Simulation summary

- Ba2TlPCl2(11-20) surface (P-6m2, hexagonal), 8.9 Å film: PBE0@PBE electron affinity χ 1.7 eV
- Pb3SeTe2(010) surface (C2/c, monoclinic), 6.7 Å film: r2SCAN meta-GGA electron affinity χ 4.4 eV